DFT results

We ran r²SCAN on Hf3Zr4TaC4N4 in I4/mmm and found that its ΔHf is -1.49 eV atom⁻¹.

When Ba8In5Ta5O27 in P-3m1 is calculated with r²SCAN, the ΔHf is -2.91 eV atom⁻¹.